DFT results

Formula; Symmetry; Case; Theory; Remark; Result
Cs2AuSbI6; P4/mmm; -; DFT-r2SCAN; -; "lattice constant a 5.914 Å; cell parameter along the c axis 12.42 Å; calculated density 5.146 g/cm³; mean nearest-neighbor separation 3.187 Å"
ordered PdGe0.5Si0.5; P21/m; -; DFT-PBEsol; -; density of states within about 0.2 eV of the Fermi energy 0.286 states/eV per atom
KMgNiO6I; P312; +2.4% biaxial strain in the (0001) plane; DFT-r2SCAN; doubtful; hole effective mass (harmonic mean over directions) 3.920 m_e
ScTaP2; P-6m2; P-6m2 order with 5% unlike pairs; PET-MAD-S 1.6 (machine-learned potential); -; "polycrystalline shear modulus in the Voigt-Reuss-Hill approximation 79.33 GPa; Young's modulus (Voigt–Reuss–Hill average) 197.7 GPa; elastic stiffness coefficient c11 209.7 GPa; elastic stiffness coefficient c12 81.41 GPa; elastic stiffness coefficient c13 89.35 GPa; elastic stiffness coefficient c33 232.2 GPa"